First-principles data

Compound; System; Method; Remark; Segregation energy ΔE_seg from a bulk Rh substitutional site (negative if bound) [eV]
magnesium impurity at the CSL Σ9 (221)[1-10] symmetric tilt boundary in fcc rhodium; Rh substitutional site, 1.7 Å off the boundary plane, 1 solute/0.87 nm²; r²SCAN; this method missed its lab check; -0.12